Formula  Symmetry  Theory  Remark  B/G ratio  Longitudinal wave velocity [km/s]  Shear sound velocity [km/s]  Average elastic wave velocity v_m [km/s]  Debye temp. [K]  Minimum lattice thermal conductivity [W/(m K)]
Y6Ru5Ga  Immm  DFT-r2SCAN  metallic, and in good metals electrons carry most of the heat  2.14  4.83  2.59  2.90  318  0.76